Relaxed structures from a DFT study of Co(iPr-amd)2 adsorbed on Co/Si-terminated CoSi(100) precovered with 3.8 I per nm²

They can include metastable forms and reference structures, such as a clean host or a free molecule. Learned potentials proposed many of the starting structures, and made any amorphous part.

A slab (C16Co65H34I6N4Si64), relaxed in rev-vdW-DF2 with the first 64 atoms held:
189
Lattice="12.4992 0 0 0 12.4992 0 0 0 32.5" pbc="T T F"
Co 0 2.219 6
Co 6.25 2.219 6
Co 3.125 5.344 6
Co 9.374 5.344 6
Co 0 8.469 6
Co 6.25 8.469 6
Co 3.125 11.594 6
Co 9.374 11.594 6
Si 0.983 0 6.055
Si 7.232 0 6.055
Si 4.107 3.125 6.055
Si 10.357 3.125 6.055
Si 0.983 6.25 6.055
Si 7.232 6.25 6.055
Si 4.107 9.374 6.055
Si 10.357 9.374 6.055
Si 4.687 0.58 6.874
Si 10.937 0.58 6.874
Co 2.468 1.562 6.929
Co 8.718 1.562 6.929
Si 1.562 3.704 6.874
Si 7.812 3.704 6.874
Co 5.593 4.687 6.929
Co 11.842 4.687 6.929
Si 4.687 6.829 6.874
Si 10.937 6.829 6.874
Co 2.468 7.812 6.929
Co 8.718 7.812 6.929
Si 1.562 9.954 6.874
Si 7.812 9.954 6.874
Co 5.593 10.937 6.929
Co 11.842 10.937 6.929
Co 4.687 2.468 8.21
Co 10.937 2.468 8.21
Co 1.562 5.593 8.21
Co 7.812 5.593 8.21
Co 4.687 8.718 8.21
Co 10.937 8.718 8.21
Co 1.562 11.842 8.21
Co 7.812 11.842 8.21
Si 0.58 1.562 8.264
Si 6.829 1.562 8.264
Si 3.704 4.687 8.264
Si 9.954 4.687 8.264
Si 0.58 7.812 8.264
Si 6.829 7.812 8.264
Si 3.704 10.937 8.264
Si 9.954 10.937 8.264
Co 5.344 0 9.139
Co 11.594 0 9.139
Si 3.125 0.983 9.084
Si 9.374 0.983 9.084
Co 2.219 3.125 9.139
Co 8.469 3.125 9.139
Si 0 4.107 9.084
Si 6.25 4.107 9.084
Co 5.344 6.25 9.139
Co 11.594 6.25 9.139
Si 3.125 7.232 9.084
Si 9.374 7.232 9.084
Co 2.219 9.374 9.139
Co 8.469 9.374 9.139
Si 0 10.357 9.084
Si 6.25 10.357 9.084
Co 0.022 2.2 10.429
Co 6.274 2.21 10.413
Co 9.399 5.337 10.414
Co 3.135 5.35 10.411
Co 0.015 8.487 10.428
Co 6.257 8.467 10.42
Co 9.411 11.592 10.435
Si 4.115 3.117 10.463
Si 10.374 3.114 10.472
Si 7.241 6.247 10.458
Si 0.987 6.264 10.475
Si 4.105 9.379 10.482
Si 10.361 9.378 10.492
Co 3.117 11.587 10.45
Si 0.984 12.483 10.525
Si 7.249 12.492 10.474
Si 4.703 0.554 11.316
Si 10.977 0.557 11.338
Co 2.487 1.524 11.349
Co 8.741 1.555 11.32
Si 1.581 3.68 11.296
Si 7.829 3.681 11.296
Co 5.594 4.683 11.294
Co 11.863 4.663 11.313
Si 4.684 6.815 11.312
Si 10.963 6.804 11.305
Co 2.449 7.837 11.345
Co 8.723 7.777 11.331
Si 7.832 9.924 11.319
Co 5.607 10.929 11.322
Si 1.568 9.949 11.364
Co 11.854 10.941 11.392
Co 7.838 5.579 12.545
Co 4.729 2.48 12.557
Co 10.987 2.466 12.594
Co 1.595 5.621 12.574
Co 4.695 8.723 12.593
Co 10.932 8.697 12.596
Co 7.863 11.854 12.584
Si 3.689 4.65 12.747
Co 1.585 11.833 12.716
Si 0.591 1.51 12.847
Si 6.841 1.526 12.783
Si 9.948 4.628 12.782
Si 6.788 7.727 12.761
Si 3.718 10.884 12.814
Si 9.957 10.892 12.849
Si 0.574 7.756 12.876
Si 9.459 0.921 13.437
Co 2.231 3.032 13.436
Si 0.13 4.037 13.441
Si 6.329 4.027 13.426
Si 6.327 10.289 13.442
Si 3.252 0.911 13.521
Co 8.461 3.017 13.513
Co 5.298 6.088 13.508
Co 11.585 6.096 13.474
Si 9.466 7.104 13.487
Si 3.171 7.168 13.464
Co 8.388 9.255 13.481
Si 12.478 10.185 13.507
Co 5.38 12.397 13.504
Co 2.196 9.251 13.655
Co 11.636 12.426 13.733
H 4.64 8.737 15.404
Co 0.514 11.107 15.42
H 3.708 11.136 15.353
H 11.014 2.402 15.499
N 2.119 9.814 15.549
H 9.55 0.369 15.631
H 10.391 10.156 15.595
H 8.719 10.781 15.639
N 11.616 12.415 15.74
I 2.987 2.535 15.801
I 8.335 7.776 15.752
I 6.2 0.233 15.889
H 0.178 2.914 15.905
I 8.268 3.444 15.972
I 4.995 5.766 15.995
I 11.773 5.783 15.955
C 3.4 10.397 16.111
C 9.692 10.794 16.152
C 11.797 2.357 16.263
C 4.533 9.391 16.278
C 10.181 12.224 16.284
H 5.472 9.953 16.409
C 12.207 0.958 16.57
H 2.442 7.281 16.562
C 1.415 9.152 16.6
N 0.38 9.872 16.888
H 9.53 10.336 17.136
H 11.443 2.883 17.158
H 4.411 8.759 17.166
C 1.915 7.927 17.278
H 2.322 11.838 17.342
H 10.739 8.241 17.367
C 3.178 11.156 17.412
N 0.424 0.596 17.57
H 4.08 11.745 17.623
C 9.877 0.242 17.694
H 1.096 7.359 17.728
H 9.97 1.33 17.78
H 8.821 12.497 17.886
H 0.972 2.61 18.038
H 11.381 10.649 18.017
H 2.635 8.193 18.069
C 12.067 9.806 18.124
C 11.231 8.54 18.298
H 3.016 10.477 18.263
H 3.007 1.209 18.44
C 0.858 1.631 18.537
H 10.491 12.267 18.471
H 11.824 7.691 18.664
H 10.45 8.742 19.049
C 2.2 1.278 19.178
H 11.336 2.135 19.258
H 0.95 11.04 19.256
C 0.418 10.089 19.364
C 12.298 1.769 19.64
H 1.14 9.284 19.564
H 2.143 0.322 19.719
H 2.47 2.062 19.9
H 12.126 0.798 20.13
H 12.249 10.159 20.236
H 0.154 2.479 20.4

A slab (C16Co65H34I6N4Si64, net moment 1.4 μB), relaxed in rev-vdW-DF2 with the first 64 atoms held:
189
Lattice="12.4992 0 0 0 12.4992 0 0 0 32.5" pbc="T T F"
Co 0 2.219 6
Co 6.25 2.219 6
Co 3.125 5.344 6
Co 9.374 5.344 6
Co 0 8.469 6
Co 6.25 8.469 6
Co 3.125 11.594 6
Co 9.374 11.594 6
Si 0.983 0 6.055
Si 7.232 0 6.055
Si 4.107 3.125 6.055
Si 10.357 3.125 6.055
Si 0.983 6.25 6.055
Si 7.232 6.25 6.055
Si 4.107 9.374 6.055
Si 10.357 9.374 6.055
Si 4.687 0.58 6.874
Si 10.937 0.58 6.874
Co 2.468 1.562 6.929
Co 8.718 1.562 6.929
Si 1.562 3.704 6.874
Si 7.812 3.704 6.874
Co 5.593 4.687 6.929
Co 11.842 4.687 6.929
Si 4.687 6.829 6.874
Si 10.937 6.829 6.874
Co 2.468 7.812 6.929
Co 8.718 7.812 6.929
Si 1.562 9.954 6.874
Si 7.812 9.954 6.874
Co 5.593 10.937 6.929
Co 11.842 10.937 6.929
Co 4.687 2.468 8.21
Co 10.937 2.468 8.21
Co 1.562 5.593 8.21
Co 7.812 5.593 8.21
Co 4.687 8.718 8.21
Co 10.937 8.718 8.21
Co 1.562 11.842 8.21
Co 7.812 11.842 8.21
Si 0.58 1.562 8.264
Si 6.829 1.562 8.264
Si 3.704 4.687 8.264
Si 9.954 4.687 8.264
Si 0.58 7.812 8.264
Si 6.829 7.812 8.264
Si 3.704 10.937 8.264
Si 9.954 10.937 8.264
Co 5.344 0 9.139
Co 11.594 0 9.139
Si 3.125 0.983 9.084
Si 9.374 0.983 9.084
Co 2.219 3.125 9.139
Co 8.469 3.125 9.139
Si 0 4.107 9.084
Si 6.25 4.107 9.084
Co 5.344 6.25 9.139
Co 11.594 6.25 9.139
Si 3.125 7.232 9.084
Si 9.374 7.232 9.084
Co 2.219 9.374 9.139
Co 8.469 9.374 9.139
Si 0 10.357 9.084
Si 6.25 10.357 9.084
Co 0.016 2.214 10.424
Co 6.268 2.219 10.416
Co 3.14 5.343 10.416
Co 9.389 5.341 10.426
Co 0.015 8.468 10.426
Co 6.261 8.466 10.424
Co 3.137 11.588 10.424
Co 9.394 11.591 10.423
Si 4.113 3.119 10.478
Si 10.368 3.123 10.482
Si 0.985 6.247 10.487
Si 7.24 6.246 10.477
Si 4.114 9.368 10.483
Si 10.357 9.365 10.488
Si 0.992 12.495 10.487
Si 7.24 12.492 10.475
Si 4.704 0.556 11.317
Si 10.95 0.563 11.312
Co 2.494 1.532 11.335
Co 8.726 1.561 11.313
Si 1.581 3.68 11.317
Si 7.822 3.687 11.32
Co 5.599 4.678 11.316
Co 11.867 4.656 11.338
Si 4.693 6.808 11.322
Si 10.954 6.8 11.322
Co 2.469 7.799 11.326
Co 8.73 7.779 11.338
Si 1.577 9.936 11.317
Si 7.827 9.924 11.323
Co 5.61 10.914 11.323
Co 11.848 10.922 11.324
Co 4.731 2.484 12.584
Co 10.986 2.477 12.599
Co 1.606 5.612 12.595
Co 7.845 5.599 12.589
Co 4.715 8.72 12.597
Co 10.955 8.718 12.597
Co 1.609 11.851 12.61
Co 7.842 11.854 12.579
Si 0.589 1.513 12.793
Si 6.825 1.513 12.793
Si 3.699 4.638 12.795
Si 9.942 4.622 12.801
Si 6.816 7.745 12.795
Si 0.569 7.761 12.845
Si 3.718 10.888 12.794
Si 9.94 10.875 12.834
Si 9.443 0.911 13.421
Si 0.069 10.279 13.424
Si 3.251 0.918 13.526
Co 2.215 3.02 13.463
Co 8.45 2.988 13.528
Si 0.123 4.04 13.522
Si 6.336 4.036 13.466
Co 5.339 6.108 13.504
Co 11.573 6.131 13.47
Si 9.473 7.145 13.533
Si 3.204 7.161 13.491
Co 2.199 9.277 13.495
Co 8.43 9.269 13.478
Si 6.345 10.287 13.502
Co 5.349 12.384 13.471
Co 11.558 12.397 13.483
H 2.064 9.065 15.346
H 11.187 12.332 15.27
H 2.743 10.78 15.575
H 12.095 1.369 15.735
I 2.66 2.233 15.907
I 11.911 5.333 15.91
I 4.543 6.39 15.922
I 8.672 8.237 15.883
I 5.875 11.924 15.933
C 11.907 0.322 16.003
I 8.217 3.117 16.038
H 0.362 12.282 16.019
C 2.553 9.809 16.052
H 3.513 9.359 16.335
H 0.635 10.365 16.784
H 9.845 11.123 16.889
H 0.754 7.978 17.214
C 1.573 9.988 17.222
C 11.208 0.24 17.375
H 10.394 0.987 17.374
H 11.341 10.577 17.689
C 10.586 11.376 17.662
H 11.023 3.205 17.868
C 1.225 8.671 17.928
N 2.03 11.044 18.117
H 2.111 8.169 18.343
N 12.197 0.609 18.373
H 5.286 1.443 18.435
H 3.961 9.114 18.374
H 2.19 4.098 18.505
H 5.213 10.365 18.467
H 10.076 11.39 18.636
H 0.516 8.857 18.749
C 3.214 11.11 18.746
Co 1.512 0.243 18.798
C 12.259 1.819 18.949
C 11.159 2.833 18.896
C 4.251 10.034 18.886
H 10.206 2.371 19.197
H 0.671 4.746 19.157
N 3.291 12.32 19.306
C 1.641 4.311 19.434
C 4.962 1.603 19.474
N 0.955 1.906 19.539
H 4.191 2.386 19.463
H 11.355 3.689 19.546
H 2.202 5.072 19.998
H 4.407 9.804 19.952
H 5.231 12.05 20.007
C 4.425 0.303 20.079
H 5.821 1.972 20.054
C 1.497 3.04 20.282
H 2.516 2.73 20.554
H 12.226 3.644 21.442
C 4.051 0.442 21.559
C 0.751 3.279 21.602
H 3.213 1.141 21.687
H 3.743 11.971 21.975
H 4.907 0.815 22.141
H 0.693 2.347 22.183
H 1.285 4.03 22.202

A slab (C16Co65H34I6N4Si64, net moment 1.8 μB), relaxed in rev-vdW-DF2 with the first 64 atoms held:
189
Lattice="12.4992 0 0 0 12.4992 0 0 0 32.5" pbc="T T F"
Co 0 2.219 6
Co 6.25 2.219 6
Co 3.125 5.344 6
Co 9.374 5.344 6
Co 0 8.469 6
Co 6.25 8.469 6
Co 3.125 11.594 6
Co 9.374 11.594 6
Si 0.983 0 6.055
Si 7.232 0 6.055
Si 4.107 3.125 6.055
Si 10.357 3.125 6.055
Si 0.983 6.25 6.055
Si 7.232 6.25 6.055
Si 4.107 9.374 6.055
Si 10.357 9.374 6.055
Si 4.687 0.58 6.874
Si 10.937 0.58 6.874
Co 2.468 1.562 6.929
Co 8.718 1.562 6.929
Si 1.562 3.704 6.874
Si 7.812 3.704 6.874
Co 5.593 4.687 6.929
Co 11.842 4.687 6.929
Si 4.687 6.829 6.874
Si 10.937 6.829 6.874
Co 2.468 7.812 6.929
Co 8.718 7.812 6.929
Si 1.562 9.954 6.874
Si 7.812 9.954 6.874
Co 5.593 10.937 6.929
Co 11.842 10.937 6.929
Co 4.687 2.468 8.21
Co 10.937 2.468 8.21
Co 1.562 5.593 8.21
Co 7.812 5.593 8.21
Co 4.687 8.718 8.21
Co 10.937 8.718 8.21
Co 1.562 11.842 8.21
Co 7.812 11.842 8.21
Si 0.58 1.562 8.264
Si 6.829 1.562 8.264
Si 3.704 4.687 8.264
Si 9.954 4.687 8.264
Si 0.58 7.812 8.264
Si 6.829 7.812 8.264
Si 3.704 10.937 8.264
Si 9.954 10.937 8.264
Co 5.344 0 9.139
Co 11.594 0 9.139
Si 3.125 0.983 9.084
Si 9.374 0.983 9.084
Co 2.219 3.125 9.139
Co 8.469 3.125 9.139
Si 0 4.107 9.084
Si 6.25 4.107 9.084
Co 5.344 6.25 9.139
Co 11.594 6.25 9.139
Si 3.125 7.232 9.084
Si 9.374 7.232 9.084
Co 2.219 9.374 9.139
Co 8.469 9.374 9.139
Si 0 10.357 9.084
Si 6.25 10.357 9.084
Co 0.016 2.216 10.423
Co 6.263 2.215 10.427
Co 3.14 5.344 10.433
Co 9.388 5.342 10.418
Co 0.02 8.466 10.423
Co 6.266 8.461 10.421
Co 3.143 11.593 10.431
Co 9.391 11.594 10.418
Si 0.99 -0.001 10.473
Si 7.242 0 10.478
Si 4.113 3.127 10.492
Si 10.364 3.12 10.477
Si 0.987 6.246 10.483
Si 7.24 6.244 10.481
Si 4.116 9.372 10.486
Si 10.366 9.365 10.473
Si 4.705 0.561 11.323
Si 10.946 0.557 11.323
Co 2.484 1.551 11.326
Co 8.732 1.554 11.325
Si 1.57 3.677 11.328
Si 7.825 3.684 11.318
Co 5.599 4.673 11.336
Co 11.844 4.67 11.323
Si 4.702 6.807 11.32
Si 10.946 6.799 11.324
Co 2.48 7.805 11.332
Co 8.729 7.799 11.321
Si 1.579 9.93 11.317
Si 7.831 9.934 11.307
Co 5.605 10.924 11.322
Co 11.846 10.925 11.315
Co 4.734 2.474 12.621
Co 10.972 2.468 12.595
Co 1.578 5.579 12.592
Co 7.855 5.597 12.599
Co 4.739 8.721 12.606
Co 10.968 8.706 12.582
Co 1.583 11.837 12.58
Co 7.859 11.85 12.592
Si 0.569 1.49 12.797
Si 6.839 1.498 12.805
Si 9.953 4.624 12.807
Si 0.583 7.741 12.832
Si 6.847 7.751 12.789
Si 3.699 10.881 12.817
Si 9.96 10.871 12.795
Si 3.698 4.621 12.855
Si 3.189 0.895 13.448
Si 3.189 7.148 13.441
Si 0.07 10.262 13.437
Si 6.355 10.276 13.442
Si 9.463 0.909 13.499
Co 2.2 2.977 13.51
Co 8.47 2.992 13.503
Si 0.064 4.027 13.512
Si 6.345 4.035 13.477
Co 5.321 6.147 13.508
Co 11.591 6.112 13.498
Si 9.457 7.16 13.52
Co 2.212 9.253 13.524
Co 8.475 9.251 13.488
Co 11.589 12.349 13.517
Co 5.322 12.383 13.505
H 5.498 0.714 15.301
H 5.215 5.74 15.333
H 5.784 7.516 15.462
H 4.99 11.443 15.565
I 1.362 3.33 15.915
I 7.788 3.284 15.948
I 10.874 6.481 15.921
I 8.022 9.659 15.945
I 11.049 0.116 15.975
C 5.563 6.586 16.007
I 2.13 9.655 16.05
C 5.244 12.407 16.043
H 3.186 0.516 16.263
H 6.5 6.218 16.448
H 3.523 7.054 16.447
H 6.165 12.243 16.62
H 4.633 2.451 16.782
C 4.079 0.369 16.918
C 4.441 6.838 17.023
H 3.805 4.784 17.251
C 4.424 1.712 17.571
N 4.693 8.05 17.79
Co 4.099 9.879 17.809
C 4.138 5.613 17.893
N 3.804 11.798 17.87
H 1.524 0.879 18.166
H 5.329 1.62 18.191
H 3.607 2.104 18.189
H 7.518 11.593 18.449
H 5.014 5.272 18.462
H 3.327 5.84 18.6
H 6.743 6.417 18.59
C 5.74 8.329 18.569
H 0.464 8.835 18.608
C 2.767 11.72 18.718
H 7.809 7.823 18.792
H 12.444 10.521 18.8
N 5.67 9.635 18.866
C 6.822 7.407 19.046
C 1.849 0.352 19.077
N 2.664 10.463 19.135
H 6.06 12.316 19.185
C 0.332 9.645 19.341
C 6.934 11.679 19.377
H 0.956 12.486 19.598
H 2.355 1.082 19.725
C 6.477 10.308 19.87
H 2.45 7.936 19.954
H 7.378 9.691 20.048
H 6.772 7.291 20.14
H 12.074 9.326 20.074
C 1.66 9.947 20.052
H 7.563 12.165 20.138
C 2.205 8.686 20.722
H 1.473 10.706 20.838
H 4.78 11.002 21.031
C 5.702 10.423 21.188
H 3.119 8.903 21.291
H 1.459 8.256 21.406
H 5.421 9.43 21.569
H 6.312 10.928 21.951

A slab (C16Co65H34I6N4Si64, net moment 1.4 μB), relaxed in rev-vdW-DF2 with the first 64 atoms held:
189
Lattice="12.4992 0 0 0 12.4992 0 0 0 32.5" pbc="T T F"
Co 0 2.219 6
Co 6.25 2.219 6
Co 3.125 5.344 6
Co 9.374 5.344 6
Co 0 8.469 6
Co 6.25 8.469 6
Co 3.125 11.594 6
Co 9.374 11.594 6
Si 0.983 0 6.055
Si 7.232 0 6.055
Si 4.107 3.125 6.055
Si 10.357 3.125 6.055
Si 0.983 6.25 6.055
Si 7.232 6.25 6.055
Si 4.107 9.374 6.055
Si 10.357 9.374 6.055
Si 4.687 0.58 6.874
Si 10.937 0.58 6.874
Co 2.468 1.562 6.929
Co 8.718 1.562 6.929
Si 1.562 3.704 6.874
Si 7.812 3.704 6.874
Co 5.593 4.687 6.929
Co 11.842 4.687 6.929
Si 4.687 6.829 6.874
Si 10.937 6.829 6.874
Co 2.468 7.812 6.929
Co 8.718 7.812 6.929
Si 1.562 9.954 6.874
Si 7.812 9.954 6.874
Co 5.593 10.937 6.929
Co 11.842 10.937 6.929
Co 4.687 2.468 8.21
Co 10.937 2.468 8.21
Co 1.562 5.593 8.21
Co 7.812 5.593 8.21
Co 4.687 8.718 8.21
Co 10.937 8.718 8.21
Co 1.562 11.842 8.21
Co 7.812 11.842 8.21
Si 0.58 1.562 8.264
Si 6.829 1.562 8.264
Si 3.704 4.687 8.264
Si 9.954 4.687 8.264
Si 0.58 7.812 8.264
Si 6.829 7.812 8.264
Si 3.704 10.937 8.264
Si 9.954 10.937 8.264
Co 5.344 0 9.139
Co 11.594 0 9.139
Si 3.125 0.983 9.084
Si 9.374 0.983 9.084
Co 2.219 3.125 9.139
Co 8.469 3.125 9.139
Si 0 4.107 9.084
Si 6.25 4.107 9.084
Co 5.344 6.25 9.139
Co 11.594 6.25 9.139
Si 3.125 7.232 9.084
Si 9.374 7.232 9.084
Co 2.219 9.374 9.139
Co 8.469 9.374 9.139
Si 0 10.357 9.084
Si 6.25 10.357 9.084
Co 0.014 2.22 10.422
Co 6.269 2.218 10.431
Co 3.141 5.34 10.424
Co 9.39 5.345 10.421
Co 0.018 8.47 10.423
Co 6.263 8.462 10.415
Co 3.142 11.592 10.424
Co 9.387 11.59 10.421
Si 4.115 3.119 10.483
Si 10.367 3.123 10.487
Si 0.994 6.245 10.48
Si 7.234 6.242 10.488
Si 4.111 9.369 10.488
Si 10.365 9.376 10.475
Si 0.985 12.49 10.48
Si 7.238 12.495 10.485
Si 4.707 0.555 11.315
Si 10.949 0.567 11.322
Co 2.477 1.545 11.317
Co 8.737 1.544 11.312
Si 1.572 3.68 11.326
Si 7.827 3.687 11.312
Co 5.614 4.653 11.335
Co 11.852 4.686 11.325
Si 4.699 6.804 11.316
Si 10.952 6.814 11.316
Co 2.493 7.787 11.33
Co 8.725 7.796 11.318
Si 1.581 9.929 11.322
Si 7.817 9.929 11.316
Co 5.596 10.913 11.317
Co 11.852 10.918 11.333
Co 4.731 2.466 12.596
Co 10.981 2.508 12.615
Co 1.601 5.597 12.59
Co 7.861 5.599 12.607
Co 4.731 8.73 12.601
Co 10.979 8.734 12.58
Co 1.58 11.844 12.588
Co 7.843 11.843 12.592
Si 0.568 1.504 12.795
Si 6.853 1.522 12.846
Si 3.698 4.622 12.805
Si 9.974 4.66 12.805
Si 0.584 7.763 12.782
Si 6.824 7.757 12.807
Si 3.696 10.889 12.849
Si 9.95 10.879 12.797
Si 3.203 0.889 13.435
Si 9.456 0.93 13.447
Co 8.455 3.058 13.45
Co 2.215 2.975 13.495
Si 6.344 4.037 13.513
Si 0.087 4.054 13.509
Co 11.6 6.148 13.521
Co 5.317 6.153 13.461
Si 3.225 7.159 13.526
Si 9.476 7.172 13.464
Co 8.474 9.236 13.486
Co 2.2 9.259 13.479
Si 0.097 10.286 13.532
Si 6.331 10.287 13.485
Co 5.338 12.403 13.473
Co 11.552 12.408 13.48
H 5.832 12.471 15.533
H 4.834 1.478 15.732
H 10.029 3.461 15.766
H 8.806 4.767 15.837
H 8.273 3.054 15.886
I 1.383 3.22 15.905
I 5.431 5.111 15.904
I 2.582 8.51 15.918
I 7.776 9.507 15.912
I 11.859 11.483 15.901
I 11.509 6.639 15.985
C 9.065 3.764 16.205
C 5.242 0.601 16.252
H 4.413 12.474 16.611
H 7.095 1.448 16.89
C 6.18 1.074 17.38
C 9.194 3.78 17.736
H 10.53 2.077 17.832
H 2.539 5.332 17.802
H 7.17 11.685 17.788
H 2.643 1.34 17.854
H 10.021 4.479 17.955
H 9.27 6.884 17.994
H 8.82 1.655 18.069
N 5.631 2.227 18.081
H 5.563 7.887 18.163
C 9.585 2.41 18.289
C 6.591 12.445 18.333
N 7.991 4.298 18.369
C 4.397 2.355 18.59
Co 6.114 3.992 18.591
H 3.786 0.297 18.733
C 3.34 1.297 18.708
H 5.716 11.947 18.776
C 2.708 5.505 18.873
C 7.902 5.517 18.913
N 4.286 3.621 19.004
H 3.5 6.26 18.966
C 9.017 6.514 19.002
H 7.012 8.499 18.987
C 6.008 8.085 19.15
H 7.211 0.341 19.15
N 6.63 5.671 19.302
H 1.784 5.921 19.303
H 9.718 2.454 19.38
H 2.25 3.494 19.405
H 9.925 6.055 19.419
H 2.753 1.435 19.625
C 3.081 4.2 19.582
H 8.743 7.371 19.62
H 5.402 8.855 19.653
C 6.036 6.807 19.997
H 4.989 6.514 20.155
C 3.237 4.372 21.098
H 4.086 5.031 21.332
C 6.63 7.023 21.396
H 7.665 7.388 21.364
H 2.328 4.812 21.534
H 3.423 3.403 21.583
H 6.031 7.767 21.943
H 6.617 6.082 21.967

A slab (C16Co65H34I6N4Si64, net moment 1.7 μB), relaxed in rev-vdW-DF2 with the first 64 atoms held:
189
Lattice="12.4992 0 0 0 12.4992 0 0 0 32.5" pbc="T T F"
Co 0 2.219 6
Co 6.25 2.219 6
Co 3.125 5.344 6
Co 9.374 5.344 6
Co 0 8.469 6
Co 6.25 8.469 6
Co 3.125 11.594 6
Co 9.374 11.594 6
Si 0.983 0 6.055
Si 7.232 0 6.055
Si 4.107 3.125 6.055
Si 10.357 3.125 6.055
Si 0.983 6.25 6.055
Si 7.232 6.25 6.055
Si 4.107 9.374 6.055
Si 10.357 9.374 6.055
Si 4.687 0.58 6.874
Si 10.937 0.58 6.874
Co 2.468 1.562 6.929
Co 8.718 1.562 6.929
Si 1.562 3.704 6.874
Si 7.812 3.704 6.874
Co 5.593 4.687 6.929
Co 11.842 4.687 6.929
Si 4.687 6.829 6.874
Si 10.937 6.829 6.874
Co 2.468 7.812 6.929
Co 8.718 7.812 6.929
Si 1.562 9.954 6.874
Si 7.812 9.954 6.874
Co 5.593 10.937 6.929
Co 11.842 10.937 6.929
Co 4.687 2.468 8.21
Co 10.937 2.468 8.21
Co 1.562 5.593 8.21
Co 7.812 5.593 8.21
Co 4.687 8.718 8.21
Co 10.937 8.718 8.21
Co 1.562 11.842 8.21
Co 7.812 11.842 8.21
Si 0.58 1.562 8.264
Si 6.829 1.562 8.264
Si 3.704 4.687 8.264
Si 9.954 4.687 8.264
Si 0.58 7.812 8.264
Si 6.829 7.812 8.264
Si 3.704 10.937 8.264
Si 9.954 10.937 8.264
Co 5.344 0 9.139
Co 11.594 0 9.139
Si 3.125 0.983 9.084
Si 9.374 0.983 9.084
Co 2.219 3.125 9.139
Co 8.469 3.125 9.139
Si 0 4.107 9.084
Si 6.25 4.107 9.084
Co 5.344 6.25 9.139
Co 11.594 6.25 9.139
Si 3.125 7.232 9.084
Si 9.374 7.232 9.084
Co 2.219 9.374 9.139
Co 8.469 9.374 9.139
Si 0 10.357 9.084
Si 6.25 10.357 9.084
Co 0.016 2.213 10.423
Co 6.263 2.22 10.42
Co 3.138 5.346 10.423
Co 9.389 5.343 10.431
Co 0.017 8.464 10.417
Co 6.266 8.467 10.424
Co 3.14 11.598 10.422
Co 9.39 11.591 10.422
Si 0.992 -0.001 10.483
Si 4.114 3.12 10.488
Si 10.359 3.121 10.484
Si 0.99 6.247 10.489
Si 7.238 6.244 10.481
Si 4.115 9.37 10.478
Si 10.359 9.367 10.491
Si 7.233 12.49 10.48
Si 4.702 0.564 11.322
Si 10.949 0.556 11.3
Co 8.724 1.548 11.317
Co 2.487 1.552 11.338
Si 1.583 3.694 11.321
Si 7.822 3.68 11.33
Co 5.598 4.671 11.325
Co 11.864 4.654 11.299
Si 4.694 6.804 11.327
Si 10.949 6.809 11.304
Co 2.476 7.803 11.326
Co 8.743 7.781 11.334
Si 1.571 9.935 11.321
Si 7.831 9.922 11.324
Co 5.607 10.908 11.331
Co 11.85 10.905 11.307
Co 4.727 2.498 12.614
Co 10.983 2.472 12.598
Co 1.615 5.629 12.621
Co 7.842 5.593 12.588
Co 4.725 8.723 12.585
Co 10.992 8.728 12.605
Co 7.831 11.84 12.582
Co 1.597 11.854 12.589
Si 0.594 1.516 12.813
Si 6.82 1.509 12.799
Si 3.702 4.641 12.816
Si 9.959 4.634 12.843
Si 0.597 7.782 12.825
Si 6.827 7.751 12.797
Si 3.707 10.884 12.796
Si 9.943 10.887 12.842
Si 9.455 0.894 13.428
Si 0.087 4.058 13.421
Co 11.579 6.175 13.404
Co 11.574 12.414 13.427
Si 3.228 0.912 13.511
Co 2.183 3.04 13.507
Co 8.469 2.982 13.506
Si 6.343 4.041 13.515
Co 5.356 6.119 13.495
Si 9.481 7.147 13.522
Si 3.224 7.186 13.529
Co 2.228 9.263 13.498
Co 8.456 9.252 13.474
Si 0.087 10.311 13.486
Si 6.352 10.274 13.529
Co 5.326 12.401 13.459
H 11.498 0.33 15.79
I 7.767 3.329 15.943
I 4.597 6.498 15.902
I 8.787 8.419 15.927
I 1.519 9.624 15.937
I 5.691 11.504 15.874
I 2.369 2.068 15.955
H 0.316 5.242 16.017
H 9.72 0.215 16.062
H 11.608 3.939 16.222
H 11.074 5.645 16.2
C 10.708 0.123 16.543
C 11.879 4.964 16.526
H 10.819 11.578 16.866
H 10.703 2.136 17.231
C 10.802 1.139 17.691
H 4.827 3.235 17.858
C 12.074 5.04 18.044
H 2.058 6.515 18.099
H 3.5 11.656 18.082
H 8.684 1.165 18.169
N 12.109 1.139 18.334
H 12.385 6.072 18.286
N 0.638 4.138 18.46
H 9.999 5.473 18.503
H 10.409 3.746 18.588
H 4.956 4.829 18.628
H 0.235 10.466 18.556
C 9.639 0.985 18.685
Co 1.091 2.293 18.696
C 4.951 3.747 18.823
C 10.778 4.757 18.805
C 0.224 0.092 18.894
H 4.156 0.574 18.919
C 1.826 4.542 18.922
H 11.124 11.135 18.882
C 2.264 5.973 19.034
C 12.181 11.213 19.146
C 3.714 12.078 19.073
H 9.6 12.478 19.125
N 1.451 0.498 19.236
N 2.507 3.437 19.243
H 5.937 3.477 19.234
H 3.336 6.048 19.237
H 9.736 1.712 19.505
H 4.461 11.439 19.569
C 3.849 3.331 19.804
H 1.72 6.484 19.845
H 10.937 4.841 19.89
H 2.018 11.127 19.939
C 2.43 12.151 19.9
H 3.987 2.256 19.982
H 12.291 10.951 20.209
H 3.928 5.113 21.09
C 3.975 4.019 21.17
C 2.658 0.104 21.347
H 3.027 1.138 21.387
H 4.94 3.759 21.63
H 3.171 3.69 21.845
H 3.395 11.954 21.842
H 1.718 0.062 21.917
